Simulation summary

rev-vdW-DF2 run on alpha-cristobalite SiO2 (101) surface carrying 4.9 × 10¹⁴ single silanols/cm², band of the bend of OH bonded to Si (mixed with the Si-O stretch of OH bonded to Si; the lower in wavenumber of 2 such; 2 modes per cell) at the reacting site before the step O-H* + MoOCl4 → O-MoOCl3* + HCl, simulation cell of 1.6 nm² (remark: such values missed their lab check in r2SCAN+rVV10) finished: harmonic vibrational frequency (intensity-weighted average) = 901 cm-1
HSE06 ΔSCF on r²SCAN+rVV10 geometries run on pristine am-InGaZnO4 surface, surface Ga atom (bonded to 3 O, and to C of the adsorbate; 1.2 Å below the adsorbate-free surface's top heavy atom) beside reacted CF2 (split into CF (on Ga and O) and F (on Ga and Zn)), coverage 0.86 × 10¹⁴ cm⁻² (remark: its lab check passed, but had no case like this; one small patch, and a learned potential made the glass; its calibration, in a metal, may not carry over; other products may be lower) finished: Ga 2p3/2 core-level binding energy (CLBE, from the surface's pre-adsorption vacuum level, aligned to one measured peak) = 1124.22 eV